First-principles data

RuSi2 [Cmce], interstitial Ne / r2SCAN (remark: in a cell of 24 atoms) / binding energy of one added Ne atom: -5.04 eV / volume that one added Ne atom takes up: 11.9 Å³